{"formula": "hydroxylated α-Al2O3(0001), with 15.3 bridging OH per nm²", "case": "surface O atom (bonded to H and 2 Al, and to Hf of the adsorbate; donating 2 H bonds to O; level with the adsorbate-free surface's top heavy atom; one of 2 alike) beside the adsorbed product of the step O-H* + HfCl4 → O-HfCl3* + HCl, coverage 0.73 per nm²", "xc": "r2SCAN ΔSCF on r2SCAN+rVV10 geometries", "remark": "its lab check passed, but had no case like this; the product may have lower forms", "O 1s BE (vs. E_vac of the adsorbate-free surface, one-point calibration to experiment) [eV]": 536.01, "XPS chemical shift of O 1s from the substrate component [eV]": 1.77, "O 1s initial-state shift vs. the substrate line [eV]": 1.35, "final-state contribution to the O 1s core-level shift relative to the substrate peak [eV]": 0.42}
{"formula": "amorphous SiO2 with 4.1 Si-CH3 per nm²", "case": "O atom (in a molecule with no bond to the surface; bonded to H and C; donating an H bond to O) of intact adsorbed hexafluoroacetylacetone (enol), coverage 0.69 per nm²", "xc": "HSE06 ΔSCF on r2SCAN+rVV10 geometries", "remark": "its lab check passed, but had no case like this; one small patch, and a learned potential made the glass; at best metastable, as a reacted form is lower", "O 1s BE (vs. E_vac of the adsorbate-free surface, one-point calibration to experiment) [eV]": 539.10, "XPS chemical shift of O 1s from the substrate component [eV]": 1.83}
{"formula": "OH-terminated m-HfO2(-111) (terminal OH: 2.3 nm⁻², bridging OH: 2.3 nm⁻²)", "case": "surface O atom (bonded to H and 3 Hf; donating an H bond to Cl; 1.1 Å below the adsorbate-free surface's top heavy atom) beside reacted Si(nPr)Cl3 (split into C3H7Cl2Si (on Hf and O) and Cl (on Hf)), coverage 0.76 per nm²", "xc": "r2SCAN ΔSCF on r2SCAN+rVV10 geometries", "remark": "its lab check passed, but had no case like this; other products may be lower", "O 1s BE (vs. E_vac of the adsorbate-free surface, one-point calibration to experiment) [eV]": 536.89, "XPS chemical shift of O 1s from the substrate component [eV]": 1.69, "O 1s initial-state shift vs. the substrate line [eV]": 0.85, "final-state contribution to the O 1s core-level shift relative to the substrate peak [eV]": 0.84}
{"formula": "amorphous InGaZnO4 with 6.9 OH groups/nm²", "case": "O atom (bonded to H and C; donating an H bond to O) of intact adsorbed acetic acid, coverage 0.86 per nm²", "xc": "HSE06 ΔSCF on r2SCAN+rVV10 geometries", "remark": "its lab check passed, but had no case like this; one small patch, and a learned potential made the glass; the surface is metastable, as it has a lower form", "O 1s BE (vs. E_vac of the adsorbate-free surface, one-point calibration to experiment) [eV]": 538.37, "XPS chemical shift of O 1s from the substrate component [eV]": 3.83}